DFT results

| Compound | Case | Functional | Remark | Mean high-frequency relative permittivity |
|---|---|---|---|---|
| P42/nmc tetragonal Hf0.5Zr0.5O2 containing 3.12% strontium and 3.12% tungsten on the metal sites | no applied stress, one SQS realization with cell contents Hf15Zr15SrWO64 | HSE06 hybrid DFT | not checked against measurements; the tetragonal cell is distorted, and is tetragonal only on average | 4.56 |